According to PET-OMat-S (machine-learned potential), a neutral vanadium-on-Te antisite defect in monoclinic Pt2 Se4 Te2 V1 (C2/m) (27-atom host supercell, chemical potentials taken from the elemental phases) (remark: doubtful: it includes the strain energy of another functional's geometry) has an E_f of 1.35 eV.